First-principles data

| formula | symmetry | case | functional | result |
|---|---|---|---|---|
| gallium sesquioxide | P63/mmc, No. 194 | - | DFT-r2SCAN | first moment of the normalized gallium partial phonon density of states 230 cm-1; first moment of the normalized oxygen partial phonon density of states 478 cm-1 |
| boron subphosphide | R-3m, No. 166 | hole-type charge carriers | HSE06 with spin–orbit coupling | S (600 K, doping 1e+18 cm⁻³) 574 μV K⁻¹; S (600 K, doping 1e+19 cm⁻³) 380 μV K⁻¹; S (600 K, doping 1e+20 cm⁻³) 222 μV K⁻¹; S (600 K, doping 1e+21 cm⁻³) 132 μV K⁻¹ |